Calculated properties

compound & space group & case & method & remark & result \\
\hline
orthorhombic PtNiSi2 & Pmc21 & +2.4% uniaxial strain along [010] & CHGNet 0.3.0 (machine-learned potential) & - & strain energy E_s 0.964 meV/atom; σ (uniaxial, tension positive) 0.772 GPa \\
WTe2 & - & atomically thin sheet, +2% biaxial strain in its plane & r2SCAN meta-GGA & - & strain energy E_s 9.827 meV/atom; average in-plane stress (tensile positive) 2.109 N/m \\
MnFeCo2Ni4 & Pmm2 & -0.5% uniaxial strain along [001] & PET-OMat-S (machine-learned potential) & - & strain energy E_s 0.104 meV/atom; σ (uniaxial, tension positive) -0.605 GPa \\
orthorhombic CoNi2Si6 & Immm & +1.5% biaxial strain in the (001) plane & GFN1-xTB (tight binding) & - & strain energy E_s 3.048 meV/atom; average of the two in-plane principal stresses (tension taken as positive) 1.863 GPa \\
tetragonal WMoO6 & P4/nmm & +3% biaxial strain in the (001) plane & DFT (PBEsol) & - & strain energy E_s 33.04 meV/atom; average of the two in-plane principal stresses (tension taken as positive) 12.76 GPa \\
monoclinic GaAl5As6 & Cm & +1% uniaxial strain along [100] & PET-OMAD-S (machine-learned potential) & - & strain energy E_s 0.665 meV/atom; σ (uniaxial, tension positive) 0.946 GPa \\
rhombohedral Mn2FeTe3 & R32 & -0.75% biaxial strain in the (0001) plane & PET-OMat-S (machine-learned potential) & - & strain energy E_s 0.537 meV/atom; average of the two in-plane principal stresses (tension taken as positive) -0.502 GPa \\
trigonal Al2NP & P3m1 & -4.5% biaxial strain in the (0001) plane & r2SCAN meta-GGA & - & strain energy E_s 53.33 meV/atom; average of the two in-plane principal stresses (tension taken as positive) -13.14 GPa \\
cubic YScAuGa & P-43m & -0.8% biaxial strain in the (001) plane & PET-OMAD-S (machine-learned potential) & - & strain energy E_s 0.578 meV/atom; average of the two in-plane principal stresses (tension taken as positive) -0.567 GPa \\
trigonal SnGe2Se3 & P-3m1 & -0.5% biaxial strain in the (0001) plane & DFT (PBE) & - & strain energy E_s 0.402 meV/atom; average of the two in-plane principal stresses (tension taken as positive) -0.472 GPa \\
B2 NiZn & - & -3.6% uniaxial strain along [001], other dimensions held & r2SCAN meta-GGA & doubtful & strain energy E_s 8.678 meV/atom \\
tetragonal Mn3O4 & I41/amd & -2.25% uniaxial strain along [001] & MACE-MPA-0 (machine-learned potential) & not the ground state & strain energy E_s 1.351 meV/atom; σ (uniaxial, tension positive) -1.575 GPa \\